According to r2SCAN+rVV10, Ca$_2$HgSb (Amm2, no. 38) has an absorption cross section per unit volume of a small sphere in water from 400 to 700 nm of 12 μm²/μm³ and an absorption cross section per unit volume of a small sphere in water from 700 to 1350 nm of 7.7 μm²/μm³.
At the DFT (r2SCAN) level, MgNiCuZn (F$\bar{4}$3m, no. 216) shows an absorption cross section per unit volume of a small sphere in water from 400 to 700 nm of 23 μm²/μm³ and an absorption cross section per unit volume of a small sphere in water from 700 to 1350 nm of 4.2 μm²/μm³.
At the DFT (r2SCAN) level, Sc$_2$Nb$_3$Si$_3$ (Amm2, no. 38) shows an absorption cross section per unit volume of a small sphere in water from 400 to 700 nm of 14 μm²/μm³ and an absorption cross section per unit volume of a small sphere in water from 700 to 1350 nm of 4.3 μm²/μm³.
According to DFT (r2SCAN), Nb$_6$Ru$_5$Cu (Immm, no. 71) has an absorption cross section per unit volume of a small sphere in water from 400 to 700 nm of 9.0 μm²/μm³ and an absorption cross section per unit volume of a small sphere in water from 700 to 1350 nm of 4.1 μm²/μm³.
At the DFT (r2SCAN) level, RuRh$_3$Al$_4$ (Pmmm, no. 47) shows an absorption cross section per unit volume of a small sphere in water from 400 to 700 nm of 17 μm²/μm³ and an absorption cross section per unit volume of a small sphere in water from 700 to 1350 nm of 7.3 μm²/μm³.
At the DFT (r2SCAN) level, MgZrAu$_4$ (C2/m, no. 12) shows an absorption cross section per unit volume of a small sphere in water from 400 to 700 nm of 15 μm²/μm³ and an absorption cross section per unit volume of a small sphere in water from 700 to 1350 nm of 6.6 μm²/μm³.
According to DFT (r2SCAN), InSn$_3$ (P$\bar{6}$m2, no. 187) has an absorption cross section per unit volume of a small sphere in water from 400 to 700 nm of 3.9 μm²/μm³ and an absorption cross section per unit volume of a small sphere in water from 700 to 1350 nm of 0.84 μm²/μm³.
According to DFT (r2SCAN), La6Zn5Sn (Cmmm) has an absorption cross section per unit volume of a small sphere in water from 400 to 700 nm of 18 μm²/μm³ and an absorption cross section per unit volume of a small sphere in water from 700 to 1350 nm of 4.5 μm²/μm³.
At the DFT (r2SCAN) level, NiRh$_2$Sn$_4$ (C2/m, no. 12) shows an absorption cross section per unit volume of a small sphere in water from 400 to 700 nm of 15 μm²/μm³ and an absorption cross section per unit volume of a small sphere in water from 700 to 1350 nm of 4.6 μm²/μm³.
According to DFT (r2SCAN), Ca2Ag2Sn3 (Cmcm) has an absorption cross section per unit volume of a small sphere in water from 400 to 700 nm of 12 μm²/μm³ and an absorption cross section per unit volume of a small sphere in water from 700 to 1350 nm of 8.1 μm²/μm³.
According to DFT (r2SCAN), Tl3RhO6 (R-3) has an absorption cross section per unit volume of a small sphere in water from 400 to 700 nm of 12 μm²/μm³ and an absorption cross section per unit volume of a small sphere in water from 700 to 1350 nm of 3.0 μm²/μm³.
At the DFT (r2SCAN) level, Sc3SiC (Pm-3m) shows an absorption cross section per unit volume of a small sphere in water from 400 to 700 nm of 12 μm²/μm³ and an absorption cross section per unit volume of a small sphere in water from 700 to 1350 nm of 3.6 μm²/μm³.
According to DFT (r2SCAN), Y$_4$Ni$_3$Pd (Pm, no. 6) has an absorption cross section per unit volume of a small sphere in water from 400 to 700 nm of 18 μm²/μm³ and an absorption cross section per unit volume of a small sphere in water from 700 to 1350 nm of 5.3 μm²/μm³.
According to DFT (r2SCAN), Ti$_2$GaGe (P2$_1$/m, no. 11) has an absorption cross section per unit volume of a small sphere in water from 400 to 700 nm of 15 μm²/μm³ and an absorption cross section per unit volume of a small sphere in water from 700 to 1350 nm of 5.6 μm²/μm³.
At the DFT (r2SCAN) level, Sr$_2$SnSi (Amm2, no. 38) shows an absorption cross section per unit volume of a small sphere in water from 400 to 700 nm of 9.9 μm²/μm³ and an absorption cross section per unit volume of a small sphere in water from 700 to 1350 nm of 5.6 μm²/μm³.
At the r2SCAN+rVV10 level, BaPdBi$_2$ (Cmcm, no. 63) shows an absorption cross section per unit volume of a small sphere in water from 400 to 700 nm of 21 μm²/μm³ and an absorption cross section per unit volume of a small sphere in water from 700 to 1350 nm of 7.5 μm²/μm³.